{"formula": "La3AlS6", "sg": "#146", "xc": "OFR2", "enthalpy of mixing ΔH_mix from the R-3c end members La2S3 and Al2S3 [meV/atom]": 66.36}
{"formula": "LaAl3S6", "sg": "#146", "xc": "HSE06", "remark": "doubtful: the cell and its end members may not have kept one structure", "enthalpy of mixing ΔH_mix from the R-3c end members La2S3 and Al2S3 [meV/atom]": 91.61}